Calculated properties

HSE06 run on Sc6SiSe3S2 (C2/m), (010) face, 5.6-Å-thick slab finished: work function = 2.78 eV